With Boltzmann equation in r2SCAN, we obtain for orthorhombic iridium tetrafluoride (IrF4) (Fdd2) (remark: without scattering by spins) a ratio of the best direction's lattice thermal conductivity to the worst's at 300 K by the Boltzmann equation in r2SCAN of 2.35, a lattice thermal conductivity in its worst direction at 300 K by the Boltzmann equation in r2SCAN of 2.53 W/(m K) and a mean lattice thermal conductivity in r2SCAN at 300 K of 4.53 W/(m K).
Calculations on tetragonal Cu2HgSiS4 (I-42m) with HSE06 yield an energy of formation of -0.53 eV/atom.